DFT results

Calculations on Ruddlesden-Popper Sr5Ti4O13 with 2 La for Sr and 2 Al for Ti in 2 formula units (lowest arrangement found, stress-free, space group P-1, the ideal Ruddlesden-Popper cell's axes a ≤ b) with PBEsol on r2SCAN+rVV10 geometries (remark: not checked against measurements; its symmetry isn't settled) yield an average oxygen Born charge along a of -2.90 e, a site-averaged b-axis Born effective charge of oxygen of -2.90 e and a ⟨Z*cc⟩ of O of -2.75 e. With PBEsol on r2SCAN+rVV10 geometries, we obtain for Zr-substituted SrZrO3 perovskite (1 Zr replacing Sr, 1 Sr vacancy, 8-f.u. cell) (lowest-energy arrangement found, fully relaxed cell, space group Pmm2, pseudocubic a ≤ b ≤ c) (remark: not checked against measurements) an average oxygen Born charge along a of -2.83 e, a site-averaged b-axis Born effective charge of oxygen of -2.72 e and a ⟨Z*cc⟩ of O of -2.71 e.